neutral Sb atom interacting with a neutral Ir atom in vacuum, pair energy minus the sum of the isolated-atom energies, lowest state found / scalar-relativistic r2SCAN (remark: not checked against measurements) / interatomic potential at 0.9 Å 491.6 eV / interatomic potential at 1 Å 311.3 eV
oxygen vacancy in an O-rich Mo(110)/a-Al$_2$O$_3$/Mo(110) stack (6.2 additional O per nm²), site in the amorphous Al$_2$O$_3$ film with 3 Al bonds, 7.5 Å from the electrode's outermost plane at interface 2, 8.9×10¹³ cm⁻² / LAK (remark: one site in one model; another charge is nearly as low) / equilibrium defect charge state at the electrode's Fermi level 2 e / number of electrons transferred from the defect to the electrode (Bader) 0.99